DFT results

formula & space group & method & result \\
\hline
ordered Ba$_{0.75}$Ca$_{0.25}$S & P4/mmm & r²SCAN+rVV10 & electron density-of-states effective mass 0.70 m₀; N$_{c}$ at room temperature 1.5e+19 per cm³; energy separation to the next conduction band 0.00 eV; effective mass of holes 0.91 m₀; hole DOS effective mass 3.0 m₀; effective density of states at the valence band edge at room temperature 1.3e+20 per cm³ \\
C7H5CaNO5 & P2_1/c, No. 14 & r²SCAN+rVV10 & hole DOS effective mass 12 m₀; effective density of states at the valence band edge at room temperature 1e+21 per cm³; energy separation ΔE to the next valence band 0.00 eV \\
HfPd9Bi2 & P4/mmm & r2SCAN & Bi quadrupolar coupling constant C$_{Q}$ (absolute value) 63.0 MHz; Bi NQR frequency ν$_{NQR}$ (highest line) 10.5 MHz \\
AgZn2F5 & Cmcm & r2SCAN & effective mass of electrons 0.47 m₀ \\
Al$_{5}$Ru$_{6}$Zr & Immm & r2SCAN & volume-specific absorption cross-section σ$_{abs}$/V of a small sphere in H₂O (400–700 nm) 17 μm²/μm³; volume-specific absorption cross-section σ$_{abs}$/V of a small sphere in H₂O (700–1350 nm) 8.0 μm²/μm³ \\
PuPdSrS$_{3}$ & P2$_{1}$/m & r2SCAN & formation energy per atom -1.75 eV per atom \\
NiCo$_{2}$MgC & P4/mmm & r2SCAN & formation energy per atom -0.03 eV per atom \\
InPd$_{12}$Mg$_{3}$ & P4/mmm & r2SCAN & unscreened Drude plasma frequency ħω_p 4.60 eV; unscreened plasma energy (minimum over polarisation directions) 4.24 eV; LSPR quality factor −ε′/ε″ (λ = 633 nm) 0.27; absorptance averaged over the solar spectrum in the opaque limit 33 %; visible light transmittance of a 10 nm film 24 %; bandwidth of hyperbolic dispersion 0.00 eV \\
C$_{16}$H$_{22}$N$_{10}$O$_{10}$ & P$\bar{1}$ & r²SCAN+rVV10 shifted to the HSE06 gap & E$_{onset}$ (direct absorption, α = 1/μm) 3.90 eV; calculated optical absorption onset relative to E$_{g}$ 0.03 eV; E$_{onset}$ (direct absorption, α = 10/μm) 4.46 eV; optical absorption coefficient for vertical transitions at a wavelength of 589 nm 0.00 per μm; ideal solar cell efficiency η (thickness L = 0.5 μm, direct absorption) 0.1 % \\
Sc4RhGe8 & Pmm2 & r2SCAN & n(Ge 4p) per atom summed over filled states 2.8; centre of gravity of the occupied Ge 4p states with respect to the Fermi energy -3.28 eV \\
ZnCa$_{2}$SrF$_{8}$ & P2/m & HSE06 & calculated E$_{g}$ 7.75 eV \\
YSiBr & P$\bar{3}$m1 & HSE06 & calculated E$_{g}$ 0.00 eV \\
ZnRh$_{2}$V & Pmmm & r2SCAN & average atomic basin volume of vanadium from Bader analysis 9.3 Å^3; average atomic basin volume of rhodium from Bader analysis 16.8 Å^3; average atomic basin volume of zinc from Bader analysis 10.8 Å^3 \\
PdEuGe$_{3}$ & I4mm & r2SCAN & V/N 20.1 Å³ per atom \\
Rh$_{4}$MnLa$_{2}$As$_{3}$ & P$\bar{4}$m2 & r2SCAN & bulk modulus 139 GPa \\
Bi$_{2}$Au$_{2}$CaSr & P$\bar{3}$m1 & r²SCAN+rVV10 & formation energy per atom -0.78 eV per atom \\